zincblende BP (F-43m, No. 216), F(P) center, charge state 0, optimized geometry with off-center F
functional: r2SCAN + T-matrix
remark: not checked against measurements
frequency of the lowest phonon-scattering resonance, sharp or broad, determined from scattering phase shifts: 4.4 THz

wurtzite GaN (P63mc), Zr on Ga's site, charge +1
functional: r2SCAN + T-matrix
remark: not checked against measurements; the defect's scattering is probably a little low; a charged defect's resonance can depend on the cell's size
frequency of the lowest phonon-scattering resonance, sharp or broad, determined from scattering phase shifts: 3.8 THz

MgO (Fm-3m), As on Mg's site, neutral, 1 unpaired electron
functional: r2SCAN + T-matrix
remark: not checked against measurements; leaves out scattering by the defect's spin or reorientation
frequency of the lowest phonon-scattering resonance, sharp or broad, determined from scattering phase shifts: 3.0 THz

zincblende BN, Feᵢ center, charge state +2
functional: PBEsol (partly with r2SCAN force constants) + T-matrix
remark: not checked against measurements; the defect's scattering is probably a little low; a charged defect's resonance can depend on the cell's size; from a small supercell, whose images affect the defect strongly; rough, as an atom is too loosely held to be harmonic
frequency of the lowest phonon-scattering resonance, sharp or broad, determined from scattering phase shifts: 2.0 THz